With HSE06 (partly with r2SCAN force constants) + T-matrix and Boltzmann transport, we obtain for a tungsten-on-zinc substitution (WZn) in ZnInGaO4 [R3m] (ordered model, charge +4, no free-carrier scattering, 1e20 defects/cm³, 300 K, relaxation-time approximation) (remark: the same calculation in r2SCAN missed its lab check on dopants that give free carriers; the defect's scattering is probably a little low; the real, disordered material conducts heat much less well) a phonon frequency (below which 50% of the heat is carried) of 1.2 THz and a phonon mean free path (below which 50% of the heat is carried) of 380 nm.